Q: What does LDA on PBEsol geometries give for antisite mixing between the sublattices of TiSi2 in Cmcm (long-range order parameter S = 0.91, with 1 fully ordered and 0 fully disordered)?
A: The density of states at the Fermi level is 0.32 states/(eV atom) and the energy above the perfect crystal is 0.094 eV/atom.

Task: estimate the r2SCAN+rVV10 result for a free-standing (001) film of 2 cation layers cut from polar orthorhombic (Pca21) Hf0.5Zr0.5O2 (polar axis c, Hf and Zr in alternate planes, with 1 × (OH⁻ added on the positive face and H⁺ added on the negative face) per 26 Å² cell) (remark: not checked against measurements; it may have no barrier to the lower form; only metastable).
Answer: polar displacement in the film's middle as a share of the bulk's (along the bulk's direction) 115 %, polar displacement of the cations relative to the anions in the film's middle (in-plane magnitude) 0.067 Å and polar displacement of the cations relative to the anions in the film's middle (toward the positive face) 0.333 Å

Q: What does ωB97M-V/SMD//B3LYP-D4 with 12 explicit outer waters give for the reversible dissociation of H3PO2(aq) to H2PO2⁻(aq) and H⁺(aq) (ligand, in any protonation state: hypophosphite) (remark: the method's mean absolute error on like measurements is 1.1 log units)?
A: The pKa at 25 °C is 1.9 and the standard Gibbs energy of reaction at 25 °C is 10.8 kJ/mol.

Q: What does r2SCAN + harmonic transition-state theory give for diffusion of interstitial hydrogen in RhSi in Pnma (tunneling neglected, direction not specified) (remark: not checked against measurements)?
A: The ratio of deuterium's diffusivity to hydrogen's (100 °C) is 0.99, the ratio of deuterium's diffusivity to hydrogen's (400 °C) is 0.76 and the ratio of deuterium's diffusivity to hydrogen's (800 °C) is 0.73.

Task: estimate the r2SCAN + defect scattering theory result for an aluminum interstitial in Al2Sc in Fd-3m (remark: not checked against measurements; a host atom left its site as it relaxed).
Answer: residual resistivity in the dilute limit 25.0 μΩ cm per at.%

Task: estimate the r2SCAN+rVV10 result for one Ar atom in amorphous TiO2 (at one cell's bottleneck, in a ring of 5 Ti and 5 O atoms, centred 1.46 Å from the nearest atom of the undisturbed glass, closest contact Ar to O 2.40 Å, at the transition state) (remark: a learned potential made the glass; bonds of the glass change; a lower path may be missing).
Answer: Bader charge of Ar -0.05 e, largest displacement of an atom of the glass 1.15 Å and strain energy of the glass 1.81 eV

Q: What does r2SCAN meta-GGA give for a Zn atom (bonded to 4 O; 3.91 Å from the defect) at interstitial H (charge -1; as H on metal; nearest metals Zn at 1.6 Å, Zn at 1.7 Å, Zn at 2.7 Å, Zn at 2.8 Å and In at 2.8 Å) in amorphous InZnO_x (In/Zn = 1/5) (remark: such values missed their lab check; a learned potential made the glass; usually not the lowest form at this charge)?
A: The quadrupole coupling C_Q of ⁶⁷Zn is 22.2 MHz and the field-gradient asymmetry η is 0.45.

Q: What does PBEsol on HSE06 geometries give for a defect pair of substitutional aluminum and substitutional aluminum in Si (charge -1, spin 1/2, about D3d symmetry, nucleus: Si with 4 Si at 2.35 to 2.36 Å, 7.59 Å from the atom with the most spin, mean of 6 alike) (remark: the isotropic part lacks core polarization)?
A: The isotropic ²⁹Si hyperfine coupling a is -2.74 MHz and the axial ²⁹Si hyperfine coupling b (A∥ = a + 2b) is -1.05 MHz.

Task: estimate the PBE0-D3(BJ)//ωB97X-D3(BJ) result for the dissociative attachment process e + TiH2Cl2 → Cl + TiH2Cl⁻ in the gas phase (remark: not checked against measurements).
Answer: thermochemical threshold energy at 0 K 2.75 eV

Q: What does r2SCAN+rVV10 give for the reaction H* + H* → H2(g) (recombinative desorption) at neighbouring atoms of two dimers in one row (Ge-H and Ge-H) on otherwise clean Ge0.875Sn0.125(001)-2×1, strained to the lattice of Ge (−1.9%) (2.56 nm² cell) (remark: a state with two lone dangling bonds may have a lower, spin-polarized form; one random arrangement of the alloy)?
A: The zero-point correction to the reaction energy (to the separated products) is -0.13 eV.

Task: estimate the r2SCAN+rVV10 result for Sn adatom on free-standing 1L 1H-MoTe2 with one top-face Te atom exchanged for O (saddle-point geometry for through-sheet diffusion).
Answer: deformation energy of the sheet 6.64 eV

Task: estimate the a collision-limit estimate on CCSD(T)//PBE0-D3(BJ) result for the gas-phase reaction Zr(NMe2)3(NSi2H6) → Zr(NMe2)3 + NSi2H6 (NSi2H6: disilylamido) (remark: not checked against measurements).
Answer: log10 of an upper bound on the high-pressure rate constant in s⁻¹ (200 °C) -32.7, log10 of an upper bound on the high-pressure rate constant in s⁻¹ (300 °C) -23.6 and log10 of an upper bound on the high-pressure rate constant in s⁻¹ (400 °C) -17.2

Q: What does HSE06 ΔSCF on r2SCAN+rVV10 geometries give for an O atom (bonded to C and Al, and to Hf of the surface) of intact adsorbed AlMe2(OiPr) on hydroxylated m-HfO2(-111) with terminal and bridging OH coverages of 2.3 and 2.3 nm⁻² (0.76 nm⁻² coverage) (remark: not checked against measurements)?
A: The core-level O 1s binding-energy shift (relative to O bonded to C and Al in gaseous AlMe2(OiPr)) is -0.42 eV.

Q: What does r2SCAN+rVV10 give for RP-phase Sr5Ti4O13 ((001) film at +1% biaxial strain, space group Cmc21) (remark: not checked against measurements; its symmetry isn't settled)?
A: The effective coordination number of Ti is 5.9, the largest displacement of Ti from its ideal site is 0.09 Å and the largest displacement of O from its ideal site is 0.06 Å.

Q: What does r2SCAN meta-GGA give for Ta4N3 in I4/mmm (ordered alloy)?
A: The formation energy is -1.06 eV/atom.

Q: What does HSE06 hybrid DFT give for Al on In's site in bixbyite In2O3 in Ia-3 (on the In site with 6 O neighbours at a mean 2.19 Å, net spin 1 μB at charge +1 and 0 μB at charge 0, in a metastable form at charge 0) (remark: such energies were too low in their lab check)?
A: The vertical emission energy if radiative (electron capture at charge +1) is 0.47 eV.

Q: What does rev-vdW-DF2//r2SCAN+rVV10 give for the ligand transfer F* + Si(CH3)4 → CH3* + SiF(CH3)3, which hands CH3 to the added Al atom (originally bonded to 5 F) on alpha-AlF3 (01-12) slab with one surplus AlF3 formula unit on the surface (A = 1.92 nm² per surface cell) (remark: not checked against measurements; the product has a lower form)?
A: The reaction energy (from the separated reactants to the separated products) is 0.42 eV and the desorption energy of the gaseous product is 1.38 eV.

Task: estimate the DFT-LDA result for Ruddlesden–Popper Sr3Ti2O7 in I4/mmm (remark: the same calculation in r2SCAN+rVV10 missed its lab check).
Answer: static dielectric constant (at 0 K) 89.7

Task: estimate the LAK on r2SCAN geometries result for an In atom (bonded to 5 O at 2.09 to 2.18 Å) in amorphous In-Ga-Zn oxide (In:Ga:Zn = 1:3:2) (defect-free, quenched sample 4) (remark: such values missed their lab check, which had only other elements; a learned potential made the glass).
Answer: quadrupole coupling C_Q of ¹¹⁵In -227 MHz

Q: What does r2SCAN meta-GGA give for a defect pair of antisite silicon on the carbon sublattice and a vanadium dopant on a silicon site in 4H-SiC (4H polytype, charge +2, Cs symmetry, local vibrational mode: the 3rd highest of 5, mostly of atoms other than the defect's Si, in a phonon gap) (remark: its lab check passed, but had no case like this)?
A: The harmonic wavenumber is 687 cm-1.

Task: estimate the r2SCAN+rVV10 result for a polar o-phase (Pca21) ZrO2 (101) film with 8 layers of metal ions and vacuum on both sides (polar axis: c, adsorbed NH3: 1 per face, cell area: 37 Å²) (remark: not checked against measurements; includes the effect of the field from its faces' net charge; it may have no barrier to the lower form; only metastable).
Answer: excess energy per surface area (mean of both faces, relative to the crystal and free NH3 at 0 K) 1.462 J/m², energy relative to the bulk monoclinic (P21/c) phase and free NH3 at 0 K 457.8 meV per cation, energy change from the bare film (per NH3 taken up, negative if favorable) -1.576 eV and energy above the lowest structure found for this film 32 meV per cation

Task: estimate the harmonic transition-state theory on rev-vdW-DF2 result for the NH2NH* fragmentation step giving NH2* + NH* on an Mo(111) slab (remark: this method missed its lab check on barriers).
Answer: log10 of the forward rate constant in s⁻¹ (200 °C) 10.4, log10 of the forward rate constant in s⁻¹ (300 °C) 10.9, log10 of the forward rate constant in s⁻¹ (400 °C) 11.3 and log10 of the backward rate constant in s⁻¹ (300 °C, per site at unit coverages) -7.6

Task: estimate the PBEsol + non-self-consistent spin-orbit coupling on rescaled r2SCAN geometries result for a freestanding (100) thin film (t = 1.16 nm) of Ir in Fm-3m ([011] transport, 6 ML slab, 300 K) (remark: not checked against measurements).
Answer: ballistic conductance per width 21.7 G₀/nm, ballistic conductance per cross-sectional area 1.46 ×10¹⁵ S/m², ratio to the bulk's ballistic conductance per area 0.752 and ratio to the bulk's conductivity (at the same constant relaxation time) 0.575

Task: estimate the scalar-relativistic r2SCAN result for a neutral Ag atom interacting with a neutral Tl atom in vacuum (lowest-lying state found, rV(r)/(Z_1Z_2) in atomic units) (remark: not checked against measurements; lacks spin-orbit coupling, which matters here).
Answer: screening function (1.2 Å apart) 0.00298, screening function (1.3 Å apart) 0.00212, screening function (1.4 Å apart) 0.00150, screening function (1.5 Å apart) 0.00103, screening function (1.6 Å apart) 0.000707 and screening function (1.8 Å apart) 0.000294